Calculated properties

## Cd2 Hg1 S1 Te2 (Imm2, No. 44), (010) surface plane, 8.9 Å film
PBEsol results
ionisation energy: 5.26 eV

## Hf1 S6 Zr2 (P-3m1, No. 164), (11-20) surface plane, 7.0 Å film
r2SCAN results
ionisation energy: 6.07 eV

## Mg1 O2 Zn1 (C2/m, No. 12), (010) surface plane, 7.6 Å film
HSE06@PBE results
ionisation energy: 6.23 eV

## potassium chloride, thin (110)-oriented layer, about 9 Å thick, with Cs for the outermost K
PBE results
ionisation energy: 4.97 eV

## Al3 B1 N4, 2D form
LDA results
ionisation energy: 5.65 eV

## Al3 As1 P2 (P3m1, No. 156), (11-20) surface plane, 9.8 Å film
HSE06 results
ionisation energy: 6.05 eV

## WMoO4, sheet
r2SCAN results
ionisation energy: 6.73 eV

## InSb, (110) film, about 14 Å thick, with As for the outermost Sb
HSE06 results
ionisation energy: 4.94 eV

## lanthanum iodide (R-3, No. 148), 2D form, 2 layers
r2SCAN+D3(BJ) results
ionisation energy: 7.09 eV

## Cd1 Te2 Zn1 (P3m1, No. 156), (11-20) surface plane, 4.4 Å film
r2SCAN results
ionisation energy: 5.86 eV

## MgV2O6 (C2/m), (010) surface, 6.9 Å film
PBE results
ionisation energy: 7.53 eV

## hexagonal zinc telluride (P63mc, No. 186), (11-20) surface plane, 8.7 Å film
HSEsol results
ionisation energy: 5.98 eV
measured: ZnTe (phase not stated): ionisation energy 5.76 eV (photothreshold)

## Al2 S1 Se1, 2D form
HSE03 results
ionisation energy: 6.53 eV

## Hf1 S8 Ti1 Zr2, 2D form
SCAN results
ionisation energy: 6.65 eV

## aluminum antimonide, thin (11-20)-oriented layer, about 11 Å thick, with P for the outermost Sb
PBEsol results
ionisation energy: 5.39 eV

## rhombohedral bismuth selenide, 2D form, 1 layer
PBE+D3(BJ) results
ionisation energy: 5.94 eV